{"formula": "baddeleyite-type HfO2", "case": "Ca_Hf-Nb_Hf pair, charge 0, spin 1/2, about C1 symmetry, nucleus: Ca with 7 O at 2.21 to 2.40 Å, part of the defect, 2.27 Å from the atom with the most spin", "xc": "r²SCAN on HSE06 geometries", "remark": "this charge is never the stable one", "⁴³Ca quadrupolar coupling constant CQ [MHz]": -1.70, "Voronoi atomic spin population ρ [electrons]": -0.001}
{"formula": "cubic Y2O3", "sg": "Ia-3, #206", "case": "Ca_Y-Hf_Y pair, charge +1, spin 1/2, on the Y site with 6 O at a mean 2.28 Å and the Y site with 6 O at a mean 2.28 Å, about C1 symmetry, nucleus: Ca with 6 O at 2.34 to 2.51 Å, part of the defect, 2.51 Å from the atom with the most spin", "xc": "r²SCAN on HSE06 geometries", "⁴³Ca quadrupolar coupling constant CQ [MHz]": -4.92, "Voronoi atomic spin population ρ [electrons]": -0.002}
{"formula": "AlN (aluminum nitride)", "case": "Ca_Al-Mg_Al pair, charge -1, spin 1/2, about Cs symmetry, nucleus: Ca with 5 N at 2.18 to 2.89 Å, part of the defect, 2.19 Å from the atom with the most spin", "xc": "r²SCAN on HSE06 geometries", "⁴³Ca quadrupolar coupling constant CQ [MHz]": -2.91, "Voronoi atomic spin population ρ [electrons]": 0.048}